GGA-PBEsol predicts that Ba3Fe2TeO9 (space group P63/mmc, no. 194) has an E_form of -2.00 eV atom⁻¹.
r²SCAN gives LaP5O14 (space group P21/c, no. 14) an E_form of -2.54 eV atom⁻¹.
r²SCAN predicts that Na4Ga3Ge3O12(OH) (space group Cc) has an E_form of -1.92 eV atom⁻¹.
r²SCAN predicts that V14Si5O24 (space group P-3m1, no. 164) has an E_form of -2.54 eV atom⁻¹.